compound  space group  system  functional  surface energy [J m⁻²]
PrRe4B4  P42/n  (130) surface  DFT-r2SCAN  2.18
ErNi2P2  I4/mmm  (103) surface, no spin  DFT-r2SCAN  1.12